Computed values

## AlBAs2 [R3m], -0.75% biaxial strain in the (0001) plane
GGA-PBEsol results
Voigt–Reuss–Hill shear modulus: 61.05 GPa
VRH Young's modulus: 150.8 GPa
c11: 174.9 GPa
c12: 46.11 GPa
c13: 45.96 GPa

## tetragonal NbTiH₄ [P4/mmm]
PET-OMAD-S (machine-learned potential) results
Voigt–Reuss–Hill shear modulus: 22.61 GPa
VRH Young's modulus: 64.73 GPa
highest Γ-point phonon frequency of the simulation cell: 1362 cm^-1
energy relative to the composition-weighted average of TiH₂ and NbH₂ in their Fm3̄m forms: -12.62 meV atom⁻¹
Poisson's ratio (Hill): 0.432
longitudinal sound speed in the polycrystalline material: 5.843 km/s